Computed values

formula  case  method  remark  d_min(Si_ads-Mo_surf) [Å]
SiH2Cl2 adsorbed on bare Mo(110)  coverage 0.89 per nm², intact  rev-vdW-DF2  at best metastable, as a reacted form is lower in r2SCAN+rVV10  2.50